Simulation summary

Ti3NbO8 [Pmm2, no. 25] by PW91 (remark: doubtful) -> DOS within ~0.4 eV of EF 0.324 states/eV per atom
HgSTe4 [Pmmn] by r2SCAN (remark: doubtful) -> DOS within ~0.4 eV of EF 0.479 states/eV per atom
MgZn2-type Al2Hf by AM05 (remark: doubtful: the average over energy may be far from the value at the Fermi level itself, and can even change the other way) -> DOS within ~0.4 eV of EF 0.361 states/eV per atom
AlW6SiC4 [P-6m2, no. 187] by PBEsol -> DOS within ~0.4 eV of EF 0.608 states/eV per atom
MoIrO5 [Pmma, no. 51] by PBEsol -> DOS within ~0.4 eV of EF 0.362 states/eV per atom
Mo2V2Ge3Si5 [Amm2, no. 38] by PBEsol -> DOS within ~0.4 eV of EF 0.355 states/eV per atom
Co2Ti2NiCuAl6 [Pmm2] by r2SCAN -> DOS within ~0.4 eV of EF 0.641 states/eV per atom
cubic germanium telluride, ε_biax = -3% in the (001) plane by r2SCAN -> DOS within ~0.4 eV of EF 0.170 states/eV per atom
Ca3SbVO7 [I4mm, no. 107] by PBE -> DOS within ~0.4 eV of EF 0.243 states/eV per atom, spin polarization around the Fermi energy 77.63 %, largest local magnetic moment (spin contribution) 1.455 μ_B
Zr5Hf2N7 [C2/m, no. 12], +2.4% equibiaxial strain in (010), other strain components zero by PBE -> DOS within ~0.4 eV of EF 0.338 states/eV per atom, ΔE vs. the undeformed cell 24.71 meV atom⁻¹, mean in-plane stress σ∥ (positive = tensile) 12.70 GPa
NbW2MoSe8 [P-6m2], -4.5% biaxial strain in the (0001) plane, other dimensions held by PW91 -> DOS within ~0.4 eV of EF 0.256 states/eV per atom
Mo3Ti2HfN6 [P3m1, no. 156] by PBEsol -> DOS within ~0.4 eV of EF 0.395 states/eV per atom